Compound	System	Functional	Remark	Smallest W-Al spacing around the W solute [Å]	Smallest W-Ta spacing around the W solute [Å]	Smallest W-Ni spacing around the W solute [Å]	Bader charge of the W solute [e]	Voronoi atomic volume of segregated W [Å³]
W substituting for Ni at the coincidence interface of NiAl(110) with bcc Ta(110)	most stable site, one solute atom per 0.70 nm², matched at 2:3 surface cells, rotated by 0°, Ta strained by 0.1% and 0.1%	r2SCAN	an idealized interface, with no sites tried inside the Ta	2.57	2.64	2.90	-2.22	14.6